First-principles data

InAl2P3 (Imm2, orthorhombic), neutral v_Al center, 30-atom host supercell, chemical potentials taken from the elemental phases / RPBE (remark: doubtful: it includes the strain energy of another functional's geometry) / ΔE_f: 4.81 eV